At the DFT (PBEsol) level, manganese gallium nitride [Pm-3m] shows a formation energy of -0.42 eV/atom.

According to WC, Rb2TaCl6 [Fm-3m] has a density of states within about 0.2 eV of the Fermi level of 1.062 states/eV per atom.

According to HSE06 hybrid DFT, ordered Hf0.5Ti0.5Ge2 [Amm2] (ε_biax = +1.2% in the (001) plane) has a volume of 17.1 Å³/atom.

At the BLYP level, ordered IrPTe0.75S0.25 [R3] (ε_biax = -1.5% in the (0001) plane) shows a volume of 18.9 Å³/atom.

According to r2SCAN meta-GGA, strontium tellurate [R-3m] has an electron effective mass of 0.45 m_e.

At the DFT (PBEsol) level, Rh4Fe [I4/m] (remark: not the ground state) shows a bulk modulus of 257 GPa.

According to DFT (PBEsol), Al2B2GaN5 [I-4m2] has a lowest optical phonon at the zone centre (negative if imaginary) of 164.1 cm⁻¹, a mean electronic relative permittivity of 5.058, a long-wavelength refractive index (mean over directions) of 2.249 and a birefringence (extraordinary less ordinary index) of 0.003.

At the r2SCAN meta-GGA level, Ga3AlAs2Sb2 [Pmm2] shows a density of 5.063 g/cm³, a mean distance to the nearest neighbour of 2.529 Å, a lattice constant a of 4.181 Å, a lattice constant b of 4.182 Å, a lattice constant c of 11.81 Å and a mean distance from the As site to its 4 nearest neighbours of 2.501 Å.